SiC [F-43m], in tension along [110], other stresses relaxed | DFT (r2SCAN) | minimum Si–C distance at maximum stress among atoms that are neighbors in the unstrained crystal 1.85 Å | maximum Si–C bond length at peak stress (bonds as defined in the unstrained crystal) 2.20 Å
gaseous Si(allyl)(OMe)3 | PBE0-D3(BJ) | shortest Si-C distance, centre to ligand 1.864 Å | largest Si-C separation between central Si and a ligand C 3.747 Å | shortest Si-O distance, centre to ligand 1.626 Å | largest Si-O separation between central Si and a ligand O 1.641 Å | IAO partial charge of the central Si atom 1.70 e | q(Si) of the central atom from Bader analysis 3.17 e